{"formula": "Zr6AgAs2", "sg": "No. 189", "xc": "DFT-r2SCAN", "Im ε_inter at ħω = 0.5 eV": 46, "Im ε_inter at ħω = 0.75 eV": 26, "Im ε_inter at ħω = 1 eV": 30, "Im ε_inter at ħω = 1.25 eV": 35, "Im ε_inter at ħω = 1.5 eV": 27, "Im ε_inter at ħω = 2 eV": 23}
{"formula": "Ca8Rh2Au3", "sg": "Cmmm", "xc": "DFT-r2SCAN", "ratio of absorption cross-section to particle volume for a small sphere suspended in water at wavelengths of 400 to 700 nm [μm²/μm³]": 34, "ratio of absorption cross-section to particle volume for a small sphere suspended in water at wavelengths of 700 to 1350 nm [μm²/μm³]": 5.4}
{"formula": "Cr2AlC", "sg": "No. 166", "xc": "DFT-r2SCAN", "Im ε_inter at ħω = 3 eV": 15, "Im ε_inter at ħω = 5 eV": 13}
{"formula": "LiCuPu2O8", "sg": "No. 65", "xc": "r2SCAN+U", "Cu 3d partial density of states at the Fermi level per eV per Cu atom": 0.011, "Pu 6d partial density of states at the Fermi level per eV per Pu atom": 0.006, "Pu 5f partial density of states at the Fermi level per eV per Pu atom": 0.11, "O 2p partial density of states at the Fermi level per eV per O atom": 0.017}
{"formula": "Sc6Co5Pd", "sg": "Cmmm", "xc": "DFT-r2SCAN", "mean Bader basin volume V_Bader of Sc [Å³]": 10.8, "mean Bader basin volume V_Bader of Co [Å³]": 20.5, "mean Bader basin volume V_Bader of Pd [Å³]": 24.5}
{"formula": "Y8GeTe4Se3", "sg": "No. 166", "xc": "r2SCAN+rVV10", "per-atom electron population of the occupied Y(4d) states": 2.2, "per-atom electron population of the occupied Ge(4s) states": 1.3, "centre of gravity of the occupied Ge 4s states with respect to the Fermi energy [eV]": -8.84, "per-atom electron population of the occupied Ge(4p) states": 3.2, "centre of gravity of the occupied Ge 4p states with respect to the Fermi energy [eV]": -2.35, "per-atom electron population of the occupied Te(5s) states": 1.6}
{"formula": "Tl3USe3", "sg": "No. 11", "xc": "r2SCAN+rVV10", "free-carrier plasma frequency [eV]": 1.55, "RMS Fermi velocity [×10⁵ m/s]": 3.70, "λ × ρ_0 [×10⁻¹⁶ Ω m²]": 80.7, "min. plasma freq. [eV]": 0.99, "maximum Drude plasma frequency [eV]": 2.20, "resistivity × MFP along the best axis [×10⁻¹⁶ Ω m²]": 41.5}
{"formula": "Rb3LiCe2Se6", "sg": "No. 12", "xc": "r2SCAN+rVV10", "mean Bader basin volume V_Bader of Rb [Å³]": 28.5, "mean Bader basin volume V_Bader of Li [Å³]": 4.5, "mean Bader basin volume V_Bader of Ce [Å³]": 19.7, "mean Bader basin volume V_Bader of Se [Å³]": 39.8}